{"compound": "bare molybdenum(110) versus amorphous Ta2O5, OH coverage 4.7 nm⁻²", "system": "initial uptake of MoCl5 after the inhibitor butylphosphonic acid (100 Pa; a layer with a one-molecule gap in each cell wherever it stays), at 10 Pa precursor", "method": "transition-state theory on optB88-vdW//r²SCAN+rVV10 (no better than guessing on published processes)", "remark": "r2SCAN+rVV10 missed its lab check on sticking probabilities; first steps on ideal surfaces, not a film's selectivity; one patch of a glass that a learned potential made; the slab has a lower form; this approach missed its lab check on selectivity; uptake on Ta2O5 is rough", "log10 of the Mo(110)/Ta2O5 uptake rate ratio at 250 °C": 0.0}